{"formula": "VCaNaF₆", "sg": "P-31c", "xc": "PBE+U", "volume [Å^3/atom]": 14}
{"formula": "SnPbS₂", "sg": "P2₁/m", "xc": "HSE06@PBE", "calculated band gap E_g [eV]": 1.1, "experimental value": "SnPbS2 (Pnma): optical gap 1.05 eV"}